First-principles data

compound, system, theory, remark, result
"bare silicon (001) wafer surface, 2×1 reconstructed", "reaction SbCl3(g) → SbCl2* + Cl* (dissociative adsorption; the two halves go to the two atoms of one dimer) at whichever two nearby dimer atoms give the lowest path (bare Si and bare Si), 2.36 nm² supercell", r²SCAN+rVV10, this method missed its lab check on barriers; no saddle was found; the barrier from the intact adsorbed state is unknown, reaction barrier referenced to the starting point of the path 0.00 eV
SiO₂ in non-crystalline form, "reaction Si-O + NH3 → Si-NH2 + H-O of one molecule with one Si-O bond, at the bond site of the lowest-energy saddle point identified", r²SCAN+rVV10, "barely checked against measurements; a learned potential made the glass; probably about 0.2 eV too low, to judge by coupled cluster on molecules", activation barrier ΔE‡ referenced to the molecule's most stable precursor state at the bond 0.53 eV
hydrogen-covered Si(001) with a (2×1) reconstruction, "reaction GeH3SiH3(g) + H* → SiH3* + GeH4(g) (exchange with a surface group; the two bonds swap partners) at a surface Ge atom next to Ge, cell area 2.36 nm²", rev-vdW-DF2//r²SCAN+rVV10, not checked against measurements, "activation energy Ea measured from the adsorbed state 2.02 eV; E(TS) − E(separated reactants) 1.67 eV; activation barrier for the reverse reaction, starting from the adsorbed products 2.13 eV; overall ΔE‡ including the desorption step (greatest rise from any state to any that follows it) 2.02 eV"
"amorphous Si₃N₄ film surface with NH₂ and NH site densities of 4.3 and 4.3 nm⁻², respectively", "reaction N-H* + MoCl5 → N-MoCl4* + HCl at a full inhibitor layer of butanoic acid (bound by nPrCOOH + NH2* → C4H7O2* + NH3; 4.3 per nm²), surface cell area 1.16 nm²", rev-vdW-DF2//r²SCAN+rVV10, "not checked against measurements; from a constrained structure, not a true saddle; its edge-sharing tetrahedra may be unusually reactive; its electronic state is in doubt; one patch of a glass that a learned potential made; the slab has a lower form", activation barrier relative to the adsorbed state 1.91 eV